Calculated properties

formula & symmetry & system & functional & remark & result \\
\hline
Cl adatom overlayer on Rh(111) & - & lateral cell area: 1.01 nm² & RPBE//rev-vdW-DF2 & - & E_form per adsorbate (mean, 1.0 nm⁻², Cl₂(g) reference) -1.66 eV; E_form per adsorbate (mean, 3.0 nm⁻², Cl₂(g) reference) -1.65 eV; E_form per adsorbate (mean, 4.0 nm⁻², Cl₂(g) reference) -1.65 eV; E_form per adsorbate (mean, 6.0 nm⁻², Cl₂(g) reference) -1.51 eV; E_form per adsorbate (mean, 7.0 nm⁻², Cl₂(g) reference) -1.45 eV; E_form per adsorbate (mean, 7.9 nm⁻², Cl₂(g) reference) -1.33 eV \\
amorphous SiO_x (x = 1.5) in a supercell of composition Si₄₄O₆₆ & - & reaction Si-Si + NH3 → Si-NH2 + H-Si of one molecule with one Si-Si bond, at one 2.34 Å bond picked as typical, with the attacked Si bonded to 2 O and 2 Si, and the leaving Si to 4 Si at angles of 96°, 97° and 104° to the bond & PBE0-D3(BJ) on r2SCAN+rVV10 geometries & the glass is a bond-switching model; the highest of 2 saddles & calculated HOMO–LUMO gap of the transition-state cell at Γ 3.36 eV \\
(001)-oriented rock-salt MgO/CaO superlattice & - & 1 cation planes alternating with 1, at zero stress, P4/mmm space group, pseudo-cubic axes ordered a ≤ b & PBEsol & the same calculation in r2SCAN+rVV10 missed its lab check & soft-mode frequency along the a axis 138 cm-1; soft-mode frequency along the b axis 138 cm-1; polar soft-mode frequency ωSM along c 123 cm-1; soft-mode dielectric strength normalised to the sum over all polar phonons (E ∥ a) 0.92; relative contribution of the soft mode to the lattice dielectric constant along b 0.92; fraction of the c-axis ionic permittivity due to the soft mode 0.95 \\
clean ruthenium (0001) surface & - & bis(cyclopentadienyl)ruthenium adsorbed, 1.01 nm² periodic slab, gas held at 10 Pa & transition-state theory on rev-vdW-DF2//r2SCAN+rVV10 & this method missed its lab check on desorption; crowded by its periodic images; the adsorbed molecule has a nearly broken bond & log10 θ_mol,eq (fractional, non-reactive) at 250 °C 0.0 \\
melt-quenched amorphous InGaZnO₄ (quench rate 3 K/ps) & - & Ga atom (bonded to 4 O; 3.41 Å from the defect) at an O vacancy holding one H (charge -1; as H on metal; the missing O was bonded to 2 In and 1 Ga; nearest metals Ga at 1.5 Å, In at 1.8 Å, In at 2.3 Å, Zn at 3.1 Å and Zn at 3.2 Å) & HSE06 on r2SCAN geometries & such values missed their lab check; a learned potential made the glass; it may ionize in a larger cell; metals trap two of the electrons, and in HSE06 such forms are almost never as stable as charge +1 & NQCC C_Q for Ga-71 -17.5 MHz \\
a-Al₂O₃ with a surface OH coverage of 7.2 per nm² & - & reaction O-H* + MoCl5 → O-MoCl4* + HCl at a full inhibitor layer of butyltrihydroxysilane (bound by Si(nBu)(OH)3 + OH* → SiC4H11O3* + H2O; 3.6 per nm²), less one molecule per cell,, slab cell with a surface area of 1.11 nm² & HSE06-D3(BJ)//r2SCAN+rVV10 & not checked against measurements; a product has no bond to the surface, and might desorb; one patch of a glass that a learned potential made; the reference layer relaxed to a lower form; the slab has a lower form & reaction energy before product desorption, relative to the separated reactants -1.90 eV \\
gas-phase dissociative electron attachment e⁻ + MoOCl(NEtMe) → MoCl(NEtMe) + O⁻ & - & - & r2SCAN-D4//ωB97X-D3(BJ) & not checked against measurements; a ground state's spin is unsure & thermodynamic threshold energy at 0 K 5.17 eV \\
decomposition of surface-bound CH₂NH₂ to CH₂NH* and H* on Ru/Si-terminated CsCl-type RuSi (110) & - & - & rev-vdW-DF2 & this method missed its lab check & activation energy from the adsorbed reactant 1.31 eV \\
two-atom system of uncharged Se and Cd in free space & - & ΔE = E_pair − ΣE_atom, lowest electronic state identified & scalar-relativistic PBE0 & not checked against measurements & potential energy of interaction with the atoms 2.2 Å apart -0.739 eV; potential energy of interaction with the atoms 2.4 Å apart -0.905 eV \\
F_O substitution in the TiN(001)/amorphous HfO₂/TiN(001) sandwich containing 5.2 extra O per nm² & - & 1.9 Å from the outermost electrode layer at interface 1, site with 1 Hf + 1 Ti nearest neighbours, areal density 8.6×10¹³ cm⁻² & PBEsol & one site in one model & Bader electron transfer from the defect to the electrode 0.25; Bader effective charge of the F atom (negative = electrons gained) -0.72 e \\
an isolated pair of neutral As and Nb atoms & - & lowest electronic state found, spin-unrestricted & scalar-relativistic r2SCAN & - & N↑ − N↓ at 0.7 Å separation 0.00; N↑ − N↓ at 0.8 Å separation 0.00; N↑ − N↓ at 0.9 Å separation 0.00; N↑ − N↓ at 1 Å separation 0.00; N↑ − N↓ at 1.1 Å separation 2; N↑ − N↓ at 1.2 Å separation 2 \\
non-crystalline SiC hydrogenated to 42 at.% H (cell formula Si₄₀C₄₄H₆₀) & - & one Xe atom, most favorable site in one cell, center to nearest glass atom 2.51 Å before insertion, shortest contact after insertion 2.63 Å for Xe–H & r2SCAN on r2SCAN+rVV10 geometries & not checked against measurements; the glass is a bond-switching model & E_sol (vs. free gas, < 0 if bound) 0.49 eV \\
orthorhombic hafnium oxide (HfO₂) & Pca2₁ & Se incorporated on the O sublattice, 4a site, nearest neighbours 3 Hf + 1 O, d_avg = 2.21 Å & r2SCAN & this charge state isn't settled; may be far off, from a poor partition & Bader charge on Se for defect charge state q = -1 -1.08 e; Bader charge on Se for defect charge state q = -2 -1.06 e; Bader charge on Se for defect charge state q = -3 -1.11 e; Bader charge on Se for defect charge state q = -4 -1.08 e \\
4H-silicon carbide & - & N-F pair (Nᵢ–F_C), 4H, charge state +1, S = 1/2, hexagonal C site, approximately Cs symmetry & r2SCAN on HSE06 geometries & a lower, rearranged state exists & total spin-up minus spin-down population of the C atoms 0.22 electrons; total spin-up minus spin-down population of the F atoms 0.09 electrons; total spin-up minus spin-down population of the N atoms 0.67 electrons; total spin-up minus spin-down population of the Si atoms 0.03 electrons \\
butanal adsorbed on amorphous SiO2 with 4.1 Si-CH3 per nm² & - & coverage 0.69 per nm², reacted: C5H11O (with CH3 from the surface, on Si) & RPBE-D3//r2SCAN+rVV10 & not checked against measurements; one small patch, and a learned potential made the glass; other products may be lower & reactive adsorption energy relative to the gas-phase molecule (negative = exothermic) -1.64 eV \\
a single Ru adatom on Ti(0001) under 1.5% of biaxial compression & - & - & PBEsol & the program warned about an electronic state & nearest-neighbour distance to Ti at the preferred adsorption site 2.32 Å; adatom height at the lowest-energy site, relative to the outermost atom of the clean surface 1.53 Å; adatom spin moment magnitude (Hirshfeld) at the preferred adsorption site 0.01 μB \\
single Ir atom adsorbed at a close-packed step of Mo(110) & - & - & transition-state theory on r2SCAN+rVV10 & this method missed its lab check on barriers; the slab's magnetism may be an artefact & rate constant k(25 °C) per path for terrace hops 0.0029 s⁻¹; rate constant k(100 °C) per path for terrace hops 2.5 s⁻¹; rate constant k(250 °C) per path for terrace hops 5500 s⁻¹; rate constant k(400 °C) per path for terrace hops 400000 s⁻¹ \\
gas-phase ion-pair formation e⁻ + EtPO3H2 → CH3CH2PO2OH⁺ (rearranged) + H⁻ + e⁻ & - & parent molecule: ethylphosphonic acid & r2SCAN-D4//ωB97X-D3(BJ) & not checked against measurements & thermodynamic threshold energy at 0 K 11.42 eV \\
gas-phase reaction MgCpH → MgCp + H & - & - & ωB97M(2)//PBE0-D3(BJ) & not checked against measurements & bond dissociation enthalpy (BDE) at 298 K 289.7 kJ/mol \\
gas-phase dissociation PH2(OMe)⁺ → PH(OMe)⁺ + H & - & - & ωB97M-V//ωB97X-D3(BJ) & not checked against measurements & dissociation energy D_0 2.17 eV \\
non-crystalline In-Ga oxide of metal composition In:Ga = 1:1 & - & O atom (neighbours Ga at 1.83 Å (which has 4 O), In at 2.14 Å (4 O), In at 2.17 Å (6 O); 2.18 Å from the defect) at an O vacancy (charge +2; the missing O was bonded to 1 In and 2 Ga; nearest metals Ga at 2.3 Å, Ga at 2.3 Å, Ga at 2.6 Å, Ga at 2.8 Å and In at 3.1 Å) & LAK on r2SCAN geometries & such values missed their lab check; a learned potential made the glass & C_Q(¹⁷O) 3.87 MHz; EFG asymmetry parameter η 0.48 \\
germanium (Ge) & - & vacancy-Ga pair (V_Ge–Ga_Ge), net spin moment: 0 μB for charge -1, 1 μB for charge -2 & DD-r2SCAN & the spin is unsure; depends on the cell's size & double acceptor level (2-/-) above Ev 0.35 eV; double acceptor level (2-/-) below Ec 0.36 eV \\
non-crystalline In-Zn oxide of metal composition In:Zn = 1:2 & - & O atom (bonded to 1 In and 3 Zn; 3.18 Å from the defect) at an O vacancy holding one H (charge +1; as H on metal; the missing O was bonded to 1 In and 3 Zn; nearest metals Zn at 1.6 Å, Zn at 2.3 Å, In at 2.3 Å, Zn at 2.9 Å and Zn at 3.6 Å) & HSE06 on r2SCAN geometries & such values missed their lab check; a learned potential made the glass; includes a lasting rearrangement of the glass & C_Q(¹⁷O) 2.18 MHz \\
hydrogenated amorphous silicon (a-Si:H) containing 10% hydrogen (H₁₂Si₁₀₈ supercell) & - & reaction Si-H + H2O → Si-OH + H2 of one molecule with one Si-H bond, at one 1.49 Å bond picked as typical, with the attacked Si bonded to H at 1.49, H at 1.49, Si at 2.30 and Si at 2.30 Å, and the leaving H to 1 Si, in the product & r2SCAN+rVV10 & a learned potential made the glass & Si(attacked)–O(molecule) distance 1.66 Å \\